Computed values

1. SnSSe, atomically thin sheet: r²SCAN (remark: doubtful) IP 6.1 eV